Simulation summary

RPBE at r2SCAN's lattice predicts that a La–C defect pair (LaZr–CO) in hafnium zirconate (space group Pc, no. 7) (polar orthorhombic phase, Hf and Zr in alternate (001) planes, charge -1, at a 4-fold site of O, C1 symmetry) has a C–O bond length at the defect of 1.564 angstrom. r2SCAN+rVV10 gives a C atom (in C4O4W; bonded to O and W, and to 2 Co of the surface) of the adsorbed product of the step W(CO)5* → W(CO)4* + CO* (earlier: W(CO)6 dissociates at its bond to CO) on bare Co(0001) slab (coverage 1.19 per nm²) (remark: the product may have lower forms) a bonded C–O distance of 1.21 angstrom, a bonded C–W distance of 2.09 angstrom, a shortest adsorbate–surface C–Co distance of 1.95 angstrom, a maximum bond length r_max(C–Co_surf) of 2.41 angstrom and a height above the topmost non-hydrogen atom of the adsorbate-free surface of 1.8 angstrom. r2SCAN+rVV10 gives a C atom (bonded to O and Co) of intact adsorbed Co(CO)3(NO) on bare Mo(110) (coverage 0.89 per nm²) a bonded C–O distance of 1.14 angstrom, a bonded C–Co distance of 1.76 angstrom and a height above the topmost non-hydrogen atom of the adsorbate-free surface of 3.8 angstrom. r2SCAN+rVV10 predicts that a C atom (in C11H19O2; bonded to O and 2 C; one of 2 alike) of reacted 2,2,6,6-tetramethyl-3,5-heptanedione (enol) (split into C11H19O2 (on Cu) and H (on O)) on clean (111) surface of Cu2O (coverage 0.81 per nm²) (remark: another termination may be more stable; the surface is metastable, as it has a lower form; includes a rearrangement of the slab; other products may be lower) has a bonded C–O distance of 1.28 angstrom, a minimum bond distance r_min(C–C) of 1.40 angstrom, a C-C bond length (max) of 1.53 angstrom and a height above the topmost non-hydrogen atom of the adsorbate-free surface of 2.2 angstrom.